r2SCAN meta-GGA predicts that Al<sub>3</sub>BC<sub>3</sub>(20-21) surface (P6<sub>3</sub>/mmc, #194) (remark: may be polar) has a surface energy γ of 1.96 J m-2.